{"compound": "ScLuO3 (11-20)", "space_group": "P63cm, no. 185", "method": "r2SCAN", "surface energy γ [J/m^2]": 1.17}